With r²SCAN+rVV10, we obtain for a 4-atom manganese cluster supported on monolayer PtSe2 in the 1T phase (remark: this method missed its lab check; reactions weren't searched for, so a lower one may exist) an energy of the configuration with broken surface bonds relative to the lowest-energy intact one of -6.15 eV.